Task: estimate the DFT (r2SCAN) result for Mg2(BO3)F (Pnma).
Answer: bulk over shear modulus 2.04, longitudinal sound speed 8.39 km/s, transverse sound speed 4.57 km/s, mean sound speed 5.10 km/s, Debye temperature 712 K and minimum lattice thermal conductivity 2.1 W/(m K)

Q: What does r2SCAN+rVV10 give for Ba8As5I (I-4)?
A: The mean Bader basin volume (Ba) is 29.4 Å³, the mean Bader basin volume (As) is 44.3 Å³ and the mean Bader basin volume (I) is 46.6 Å³.

Q: What does r2SCAN shifted to the HSE06 gap give for LiPtIO$_6$ (#163)?
A: The refractive index at long wavelengths is 2.15, the electronic permittivity is 4.61, the refractive index at 589 nm is 2.22, the birefringence at long wavelengths is 0.275, the birefringence at 589 nm is 0.315 and the Abbe number is 22.

Task: estimate the DFT (r2SCAN) result for Ba$_6$AgAu$_5$ (#71).
Answer: electrons per atom (filled shells, Ba 5p) 6.0, band centre from the Fermi level (filled shells, Ba 5p) -14.35 eV, electrons per atom (filled shells, Ag 4d) 9.9, band centre from the Fermi level (filled shells, Ag 4d) -5.01 eV, electrons per atom (filled shells, Au 5d) 9.9 and band centre from the Fermi level (filled shells, Au 5d) -4.55 eV